formula	space group	system	theory	remark	result	experiment
Ti4AlC2Te	P-6m2	-	PET-OMAD-S (machine-learned potential)	-	bulk modulus B 134 GPa	-
Tl1 Y3	Pm-3m	(111) plane strained biaxially by -0.75%	SevenNet-0 (machine-learned potential)	-	energy difference ΔE with respect to the unstrained lattice 0.479 meV per atom; mean in-plane normal stress in the tension-positive convention -0.353 GPa	-
La3 Mg1 O1	Pm-3m	uniaxially strained by +1% along [001]	PBEsol	-	cell volume per atom 25.8 Å3/atom	-
Sc4AgZn2Al	C2	-	BEEF-vdW	-	theoretical electronic band gap 0.00 eV	-
Au3 Co2 Cu5 Fe2	Cm	-	PET-OMat-S (machine-learned potential)	-	cell volume per atom 13.4 Å3/atom	-
33R-SiC	R3m	+2.4% biaxial strain in the (10-10) plane	r2SCAN	-	mh* (harmonic average over directions) 0.620 m_0; energy difference ΔE with respect to the unstrained lattice 20.31 meV per atom; mean in-plane normal stress in the tension-positive convention 12.71 GPa	unstrained SiC (α, P63mc): hole mass = 1 m_e (weighted average)
Cd2 S2 Se3 Zn3	Imm2	-	r2SCAN	-	ΔHf -0.84 eV atom⁻¹	-
Al4 O8 Si1	C2/m	-	HSE06	-	cell volume per atom 9.5 Å3/atom	-
Ti6ZnSn	P4/mmm	-1.5% biaxial strain in the (001) plane	PET-MAD-S 1.6 (machine-learned potential)	-	energy difference ΔE with respect to the unstrained lattice 1.427 meV per atom; mean in-plane normal stress in the tension-positive convention -0.743 GPa	-
Sb2 Sr1 Zr1	R-3m	-	r2SCAN	-	D(E) averaged from about 0.2 eV below to about 0.2 eV above EF 0.191 states/eV per atom; Fermi velocity averaged over the Fermi surface 5.613 10⁵ m/s	-
Co2Pt2Ni3	C2/m	+2.4% uniaxial strain along [010]	PBEsol	-	a 8.030 Å; b-axis length 3.680 Å; c lattice constant 5.725 Å; mass density 13.58 g/cm3; mean NN distance 2.527 Å; smallest first-neighbour distance of nickel 2.521 Å	-
Mn2MoN	R-3m	-	LDA	not the ground state	D(E) averaged from about 0.2 eV below to about 0.2 eV above EF 1.023 states/eV per atom; Fermi velocity averaged over the Fermi surface 2.841 10⁵ m/s; spin polarization P close to the Fermi level 7.21 %; maximum local spin moment 1.227 μB	-
Al1 C2 In1 V4	P-6m2	under 3 GPa	SOGGA	-	D(E) averaged from about 0.2 eV below to about 0.2 eV above EF 0.575 states/eV per atom	-
Ni2 Pd1 Rh1 Si2	P4mm	cell parameters taken from RhPdNi₂Ge₂	r2SCAN	-	D(E) averaged from about 0.2 eV below to about 0.2 eV above EF 0.351 states/eV per atom	-
Co1 Ga4 Mn3	P4/mmm	+2% equibiaxial strain in (110), other strain components zero	PBEsol	-	D(E) averaged from about 0.2 eV below to about 0.2 eV above EF 0.457 states/eV per atom; spin polarization P close to the Fermi level -21.08 %; maximum local spin moment 2.453 μB; mean in-plane normal stress in the tension-positive convention 6.316 GPa	-
Cd5HgSe4Te2	P3m1	-	TPSSh	-	theoretical minimum direct energy gap 0.511 eV	-
hexagonal dilithium peroxide	-	(10-10) plane strained biaxially by -1.5%	G0W0+BSE	-	binding energy of the first direct exciton 2.554 eV; refractive index at 589 nm including excitonic effects 1.611	-
Ag1 Au1 Cl5 F1 Rb2	Fmm2	-	r2SCAN	-	ΔHf -1.38 eV atom⁻¹	-
Cs1 F6 Hg1 Sc1	P312	-	LDA	-	electron band mass 0.88 m_0	-
SrCa3Ir2Ag2N2	Fmmm	-	r2SCAN	-	elastic Debye temperature θD 304.7 K	-
Fe3 In4 Mn2	P-3m1	under 12 GPa	rVV10	-	magnetization M 1.32 μB/atom	-
Al2 C3 W5	R-3m	-	SevenNet-l3i5 (machine-learned potential)	-	ΔHf 0.04 eV atom⁻¹	-
Ca2Ni3CuSiGe	P3m1	-	SOGGA	-	ΔHf -0.45 eV atom⁻¹	-
Ga2 Mn1 Ni5	I4/mmm	-	LDA	not the ground state	theoretical electronic band gap 0.00 eV	-